{"formula": "rutile lead dioxide", "case": "biaxially strained by +1% in the (110) plane", "xc": "r²SCAN", "relative change in the (110) interplanar spacing [%]": -0.409}